Calculated properties

HCl-covered AlN(10-10) (4.3 HCl/nm², initially bare), 0.93 nm² cell | r2SCAN+rVV10 (remark: from a provisional projection) | mean Cl-Al ICOHP for added Cl bonded to 1 Al -7.17 eV | ⟨ICOBI⟩(Cl–Al), added Cl, CN_Al = 1 0.82